Computed values

formula, system, functional, unrelaxed E_form [eV], change in net magnetic moment [Bohr magnetons]
C15 LuNi2, "neutral Ni vacancy defect (Vac_Ni), Ni-rich regime", r²SCAN, 2.31, 0.0